{"formula": "distrontium silicate", "sg": "I4/mmm, tetragonal", "xc": "MACE-MPA-0+D3(BJ) (machine-learned potential)", "lowest zone-center optical phonon frequency (negative if imaginary) [1/cm]": 145.5}
{"formula": "SnFe7", "sg": "I4/mmm, tetragonal", "xc": "HSE06", "remark": "doubtful: it includes the strain energy of another functional's geometry", "ΔE_f [eV per atom]": 0.1}
{"formula": "Hf2WVC4", "sg": "R-3m, rhombohedral", "xc": "r²SCAN", "ΔE_f [eV per atom]": -0.7}
{"formula": "TaMoSi3C5", "sg": "P3m1", "xc": "r²SCAN", "D(E) averaged from about 0.2 eV below to about 0.2 eV above E_F [states/eV per atom]": 0.299}
{"formula": "WCu2MgN4", "sg": "I-42m, tetragonal", "case": "uniaxial strain ε = +1.5% along [100]", "xc": "PET-MAD-S 1.6 (machine-learned potential)", "atomic volume [Å3/atom]": 12}
{"formula": "C7H11NO4", "sg": "P21, monoclinic", "case": "under 2 GPa pressure", "xc": "rVV10", "remark": "doubtful", "conduction-band effective mass [m0]": 4.24}
{"formula": "Fe2NbTi3", "sg": "P4/mmm, tetragonal", "xc": "HSE06", "theoretical band gap [eV]": 0.0}
{"formula": "Ru2BiO6", "sg": "P-31m", "case": "+3% biaxial strain in the (0001) plane, other dimensions held", "xc": "GGA-PBEsol", "reflectance at 589 nm [%]": 25.24, "RI at 589 nm": 2.738, "extinction coefficient κ (λ = 589 nm)": 0.822, "RI at 193 nm": 1.958, "extinction coefficient κ (λ = 193 nm)": 1.670}
{"formula": "Cr2MnSiSe6", "sg": "R3, rhombohedral", "xc": "GGA-PBEsol", "D(E) averaged from about 0.2 eV below to about 0.2 eV above E_F [states/eV per atom]": 0.408, "spin polarization P close to the Fermi level [%]": 49.49, "highest spin moment of any atom [μ_B]": 3.486}
{"formula": "BiZnMgSbN4", "sg": "Pc, monoclinic", "case": "(001) biaxial strain, ε = +1%", "xc": "DSH", "theoretical band gap [eV]": 1.8}
{"formula": "ZrP2O6H2", "sg": "P-3m1", "case": "-1.6% biaxial strain in the (0001) plane", "xc": "rev-vdW-DF2", "remark": "doubtful", "direction-averaged hole mass m_h (harmonic mean) [m0]": 1.850}
{"formula": "ZrMnY2S6", "sg": "R3, rhombohedral", "case": "(10-10) biaxial strain, ε = +0.8%", "xc": "PET-OMat-S (machine-learned potential)", "E_strain [meV/atom]": 0.741, "average in-plane stress (tensile positive) [GPa]": 0.650}